We ran HSE06 on an Y–La defect pair (YZr–LaZr) in m-zirconium(IV) oxide (charge -1, spin 1/2, about C1 symmetry, nucleus: O with 3 Zr at 2.14 to 2.25 Å and 1 La at 2.42 Å, 4.44 Å from the atom with the most spin) (remark: this charge is never the stable one) and found that its ¹⁷O A-tensor eigenvalue of smallest magnitude is -1.19 MHz, its principal component of A(¹⁷O) with the second-largest magnitude is -1.23 MHz, its largest-magnitude principal value of the ¹⁷O hyperfine tensor is -7.23 MHz and its core-polarization contribution to the ¹⁷O isotropic hyperfine coupling constant is 1.63 MHz.
We ran HSE06 on Ag incorporated on the Ga sublattice (AgGa) in monoclinic gallium sesquioxide (charge -1, spin 1/2, on the Ga site with 6 O at a mean 2.00 Å, about C1 symmetry, nucleus: O with 3 Ga at 1.85 to 2.04 Å and 1 Ag at 2.25 Å, 2.25 Å from the atom with the most spin) and found that its ¹⁷O A-tensor eigenvalue of smallest magnitude is -24.7 MHz, its principal component of A(¹⁷O) with the second-largest magnitude is -24.7 MHz, its largest-magnitude principal value of the ¹⁷O hyperfine tensor is -65.3 MHz and its core-polarization contribution to the ¹⁷O isotropic hyperfine coupling constant is 11.0 MHz.
When a Nb–C defect pair (NbHf–CO) in monoclinic hafnium(IV) oxide (space group No. 14) (charge 0, spin 1/2, on the O site with 4 Hf at a mean 2.20 Å, about C1 symmetry, nucleus: O with 3 Hf at 2.14 to 2.24 Å and 1 Nb at 2.23 Å, 2.53 Å from the atom with the most spin) is calculated with HSE06 (remark: this charge is never the stable one), the ¹⁷O A-tensor eigenvalue of smallest magnitude is -17.7 MHz, the principal component of A(¹⁷O) with the second-largest magnitude is -18.3 MHz, the largest-magnitude principal value of the ¹⁷O hyperfine tensor is -51.1 MHz and the core-polarization contribution to the ¹⁷O isotropic hyperfine coupling constant is 8.62 MHz.
We ran HSE06 on a Zr–Ca defect pair (ZrAl–CaAl) in α-aluminum(III) oxide (charge +2, spin 1, about C1 symmetry, nucleus: O with 3 Al at 1.86 to 1.93 Å, 1 Ca at 2.14 Å and 1 O at 2.14 Å, 2.14 Å from the atom with the most spin) and found that its ¹⁷O A-tensor eigenvalue of smallest magnitude is 0.58 MHz, its principal component of A(¹⁷O) with the second-largest magnitude is 0.77 MHz, its largest-magnitude principal value of the ¹⁷O hyperfine tensor is -102 MHz and its core-polarization contribution to the ¹⁷O isotropic hyperfine coupling constant is 28.4 MHz.
When a vacancy–Ta defect pair (VO–TaHf) in ordered Hf₀.₅Zr₀.₅O₂ (space group No. 7) (polar orthorhombic phase, Hf and Zr in alternate (001) planes, charge -2, spin 1/2, on the O site with 1 Hf and 2 Zr at a mean 2.11 Å, about C1 symmetry, nucleus: O with 2 Zr at 2.03 to 2.16 Å and 1 Hf at 2.09 Å, 3.61 Å from the atom with the most spin) is calculated with HSE06, the ¹⁷O A-tensor eigenvalue of smallest magnitude is -3.63 MHz, the principal component of A(¹⁷O) with the second-largest magnitude is -4.25 MHz, the largest-magnitude principal value of the ¹⁷O hyperfine tensor is -10.9 MHz and the core-polarization contribution to the ¹⁷O isotropic hyperfine coupling constant is 1.34 MHz.
When a vacancy–Hf defect pair (VLa–HfLa) in hexagonal lanthanum sesquioxide (charge +1, spin 1/2, about C1 symmetry, nucleus: O with 4 La at 2.41 to 2.68 Å, 3.61 Å from the atom with the most spin) is calculated with HSE06 (remark: a lower, rearranged state exists), the ¹⁷O A-tensor eigenvalue of smallest magnitude is -0.04 MHz, the principal component of A(¹⁷O) with the second-largest magnitude is 0.04 MHz, the largest-magnitude principal value of the ¹⁷O hyperfine tensor is -8.91 MHz and the core-polarization contribution to the ¹⁷O isotropic hyperfine coupling constant is 2.41 MHz.
We ran HSE06 on Ti on Mg's site next to a vacancy of Mg in MgO (space group Fm-3m) (charge +1, spin 1/2, about Cs symmetry, nucleus: O with 5 Mg at 2.01 to 2.07 Å, 3.06 Å from the atom with the most spin, mean of 2 alike) (remark: HSE06, which gave the structure, may spread the hole too far) and found that its ¹⁷O A-tensor eigenvalue of smallest magnitude is 1.97 MHz, its principal component of A(¹⁷O) with the second-largest magnitude is 1.99 MHz, its largest-magnitude principal value of the ¹⁷O hyperfine tensor is -15.2 MHz and its core-polarization contribution to the ¹⁷O isotropic hyperfine coupling constant is 4.66 MHz.
We ran HSE06 on Al on Ti's site next to N on O's site in anatase TiO2 (space group I41/amd) (charge +1, spin 1/2, about Cs symmetry, nucleus: O with 3 Ti at 1.92 to 1.99 Å, 3.68 Å from the atom with the most spin, mean of 2 alike) and found that its ¹⁷O A-tensor eigenvalue of smallest magnitude is -1.03 MHz, its principal component of A(¹⁷O) with the second-largest magnitude is -1.06 MHz, its largest-magnitude principal value of the ¹⁷O hyperfine tensor is -4.24 MHz and its core-polarization contribution to the ¹⁷O isotropic hyperfine coupling constant is 0.69 MHz.
We ran HSE06 on Cu on Hf's site in HfSiO4 (space group I41/amd) (charge +1, spin 2, about C1 symmetry, nucleus: O with 1 Si at 1.62 Å, 1 Cu at 2.06 Å and 1 Hf at 2.17 Å, 2.06 Å from the atom with the most spin) (remark: a lower, rearranged state exists) and found that its ¹⁷O A-tensor eigenvalue of smallest magnitude is -5.02 MHz, its principal component of A(¹⁷O) with the second-largest magnitude is -5.11 MHz, its largest-magnitude principal value of the ¹⁷O hyperfine tensor is -27.7 MHz and its core-polarization contribution to the ¹⁷O isotropic hyperfine coupling constant is 6.12 MHz.
When Ir incorporated on the In sublattice (IrIn) in bixbyite diindium trioxide (charge +2, spin 1, on the In site with 6 O at a mean 2.18 Å, about Ci symmetry, nucleus: O with 1 Ir at 2.01 Å and 3 In at 2.23 to 2.28 Å, 2.01 Å from the atom with the most spin, mean of 2 alike) is calculated with HSE06, the ¹⁷O A-tensor eigenvalue of smallest magnitude is 1.56 MHz, the principal component of A(¹⁷O) with the second-largest magnitude is 3.15 MHz, the largest-magnitude principal value of the ¹⁷O hyperfine tensor is -8.31 MHz and the core-polarization contribution to the ¹⁷O isotropic hyperfine coupling constant is 1.68 MHz.
When Co incorporated on the Sn sublattice (CoSn) in rutile tin(IV) oxide (charge +1, spin 1, about C2v symmetry, nucleus: O with 1 Co at 1.81 Å and 2 Sn at 2.13 Å, 1.81 Å from the atom with the most spin) is calculated with HSE06 (remark: the ground state is unsure), the ¹⁷O A-tensor eigenvalue of smallest magnitude is 3.21 MHz, the principal component of A(¹⁷O) with the second-largest magnitude is 16.5 MHz, the largest-magnitude principal value of the ¹⁷O hyperfine tensor is -20.1 MHz and the core-polarization contribution to the ¹⁷O isotropic hyperfine coupling constant is 2.14 MHz.
When a Zr–Hf defect pair (ZrSi–HfSi) in α-quartz silicon(IV) oxide (charge -1, spin 1/2, about C1 symmetry, nucleus: O with 1 Si at 1.59 Å and 1 Hf at 1.95 Å, 4.65 Å from the atom with the most spin) is calculated with HSE06 (remark: a lower, rearranged state exists), the ¹⁷O A-tensor eigenvalue of smallest magnitude is -17.4 MHz, the principal component of A(¹⁷O) with the second-largest magnitude is -17.6 MHz, the largest-magnitude principal value of the ¹⁷O hyperfine tensor is -25.9 MHz and the core-polarization contribution to the ¹⁷O isotropic hyperfine coupling constant is 1.84 MHz.